Cs3Ca3SeI8 (P1), close pair; HSE06 (remark: doubtful: the reference from which the result counts may be unsound); defect–defect interaction energy (negative if attractive) -1.425 eV
SnTi3 (Pm-3m), zinc incorporated on the tin sublattice, 25% Zn doping; r²SCAN; lattice parameter along the a axis 4.115 Å; doped-site bond distance d_avg, averaged over the 12 nearest neighbours 2.872 Å; volumetric strain based on volume per atom -2.816 %
WLuBa2O6(110) surface (Fm-3m), 11.7 Å thick; PBEsol; surface energy per unit area 1.28 J/m2
BaAl2Te4 (P4/nbm), (101) surface, 5.2 Å film; HSE06; calculated E_g^dir 2.892 eV
Cu3AgCo3(11-20) surface (R3m), 3.8 Å thick; r²SCAN; surface energy per unit area 1.80 J/m2
Hg2Cd2STe3 (P1), neutral tellurium vacancy (site 3 of 3), 32-atom supercell; PBEsol; calculated widest gap in the density of states around E_F 0.613 eV; calculated HOMO-LUMO energy gap ΔE_HL 0.613 eV
PtRh4(110) surface (I4/m), 8.5 Å thick; PBEsol; E_vac − E_F 4.79 eV
Sn2GeSi9 (Pmm2), neutral Ge vacancy, 48-atom cell, from the pure elements; PET-OMat-S (machine-learned potential) (remark: doubtful: a label or description may not fit the structure that was computed); E_form 1.32 eV
pyroxene-type GaBiO3(001) surface, 19.8 Å thick; HSE06; calculated band-gap energy 3.05 eV
ordered TaW2.5Mo0.5 (Pbam), neutral tungsten vacancy (site 1 of 3), 32-atom supercell, elemental reference states; HSE06 (remark: doubtful: it includes the strain energy of another functional's geometry); E_form 4.40 eV
tungsten diphosphide(100) surface (Cmc2_1), 7.9 Å thick; r²SCAN; E_vac − E_F 4.74 eV
Pt4Rh4Mo(100) surface (I4/mmm), 8.2 Å thick; r2SCAN+SOC; E_vac − E_F 5.14 eV
W3NbS6Te2 (P3m1), chlorine incorporated on the sulfur sublattice (site 2 of 6), 1 out of 18; r2SCAN+SOC (remark: doubtful: it includes the strain energy of another functional's geometry); energy of substitution 0.63 eV
TiSn2S2Se4 (P-3m1), Cl substituting for Se (next to 3 Ti), 1 in 16; r2SCAN+D3(BJ); maximum atom-resolved spin moment 0.310 μB
Cd7MgSe4Te4 (P3m1); r2SCAN0; calculated widest gap in the density of states around E_F 2.012 eV; calculated HOMO-LUMO energy gap ΔE_HL 2.012 eV
MoTiS2Te2 (P-6m2), neutral sulfur vacancy, 24-atom supercell; r2SCAN+rVV10; mean density of states in a window of roughly ±0.4 eV centred on E_F 0.454 states/eV per atom; total magnetic moment per cell 0.001 μB; maximum atom-resolved spin moment 0.000 μB
PtFeSc2 (Fm-3m), neutral scandium vacancy, 32-atom supercell, elemental reference states; MACE-MPA-0 (machine-learned potential); E_form 3.19 eV
calcium hafnate (R-3); r2SCAN+D3(BJ); formation enthalpy -3.67 eV/atom [experiment: CaHfO3 (Pnma): formation enthalpy -433 kcal/mol, or -3.755 eV/atom (298 K)]
Al2GaN3(100) surface (C2/m), 6.2 Å thick; CHGNet 0.3.0 (machine-learned potential); surface energy per unit area 0.36 J/m2
ordered Hf1.5Zr0.5Co(110) surface (Pmc2_1), 11.4 Å thick; r²SCAN; surface energy per unit area 2.19 J/m2
Mg5SeS3Te (Cm); PBEsol; formation enthalpy -1.26 eV/atom
AgLaSrSe3(100) surface (P2_1/m), 22.9 Å thick; r²SCAN; surface energy per unit area 0.73 J/m2
RuMn4W (F-43m), hafnium incorporated on the tungsten sublattice, 1 out of 4; BLYP (remark: doubtful: it includes the strain energy of another functional's geometry); energy of substitution -0.62 eV
MnInI3, (110) surface slab, thickness ≈ 8 Å, indices referred to the ordered cell, Cl substituted for the outermost I; HSE12; calculated band-gap energy 3.42 eV